First-principles data

r2SCAN on HSE06 geometries predicts that a B vacancy defect (VB) in BN (boron nitride) [F-43m, #216] (charge -1, spin 1, about Cs symmetry, nucleus: B with 4 N at 1.52 to 1.59 Å, 1.52 Å from the atom with the most spin, mean of 4 alike) (remark: in a test radical the isotropic part was over 25% off the all-electron value) has an isotropic ¹¹B hyperfine coupling a of -10.0 MHz and an axial ¹¹B hyperfine coupling b (A∥ = a + 2b) of 1.39 MHz.
r2SCAN on HSE06 geometries gives B replacing Si (BSi) in 3C-silicon carbide (3C polytype, charge 0, spin 1/2, about C3v symmetry, nucleus: B with 3 C at 1.65 to 1.66 Å, part of the defect, 2.42 Å from the atom with the most spin) (remark: in a test radical the isotropic part was over 25% off the all-electron value) an isotropic ¹¹B hyperfine coupling a of -4.77 MHz and an axial ¹¹B hyperfine coupling b (A∥ = a + 2b) of 1.72 MHz.
r2SCAN on HSE06 geometries gives a complex of B replacing Si and an interstitial F atom (B_Si–F_i) in alpha-quartz silica (charge -1, spin 1/2, about C1 symmetry, nucleus: B with 3 O at 1.36 to 1.37 Å, part of the defect, 3.24 Å from the atom with the most spin) (remark: in a test radical the isotropic part was over 25% off the all-electron value) an isotropic ¹¹B hyperfine coupling a of -0.12 MHz and an axial ¹¹B hyperfine coupling b (A∥ = a + 2b) of 0.51 MHz.